DFT results

- clean Si(001)-(2×1) with a top layer of Sb, neutral S atom on Si's site, 2.36 nm² surface cell: rev-vdW-DF2//r2SCAN+rVV10 (remark: r2SCAN+rVV10 missed its lab check; includes a rearrangement of the surface; may include the trapping of the dopant's carrier) segregation energy from the ninth to the third atomic layer (between the dimer rows), negative if favourable -0.06 eV, ΔE_seg (L9 → L3, sub-dimer-row site), <0 favourable -0.18 eV
- Br-covered Si(001)-2×1, neutral S atom on Si's site, 2.36 nm² cell: rev-vdW-DF2//r2SCAN+rVV10 (remark: r2SCAN+rVV10 missed its lab check) segregation energy from the ninth to the third atomic layer (between the dimer rows), negative if favourable 0.13 eV, segregation energy to the 4th atomic layer from the 9th, between the dimer rows (negative = energetically favored) 0.02 eV, segregation energy to the 4th atomic layer from the 9th, under a dimer row (negative = energetically favored) -0.10 eV, energy of the atom in the sixth layer relative to the ninth layer 0.00 eV, segregation energy from layer 9 to the outermost layer with the Br at that surface site desorbed as ½ Br2, negative if favored 0.03 eV